Computed values

Q: What does DFT-HSE06 give for the (010) facet of CsSnFBr2 [No. 11] (6.6 Å film) (remark: doubtful: the cells may differ in a second way, such as a distortion that only some of them made, so their differences needn't come from the stated change)?
A: The EA is 2.1 eV.